Calculated properties

- gas-phase formation of MoO2BrCl and HBr from MoO2Br2 and HCl by protonolysis: transition-state theory with Eckart tunneling on PBE0-D3(BJ)//ωB97X-D3(BJ) (remark: the same calculation in ωB97M-V missed its lab check on rates) log10 of the high-pressure-limit rate constant (cm³ molecule⁻¹ s⁻¹) at 100 °C -20.3, log10 of the high-pressure-limit rate constant (cm³ molecule⁻¹ s⁻¹) at 200 °C -18.8, log10 of the high-pressure-limit rate constant (cm³ molecule⁻¹ s⁻¹) at 300 °C -17.8, log10 of the high-pressure-limit rate constant (cm³ molecule⁻¹ s⁻¹) at 400 °C -17.0
- reaction Ni(CH2CHCH2)2(g) → Ni(s) + CH3CHCH2(g) + CH2CCH2(g): ωB97M(2) with measured sublimation enthalpies (remark: the same calculation in ωB97M-V missed its lab check) ΔH_rxn(298 K) 1.32 eV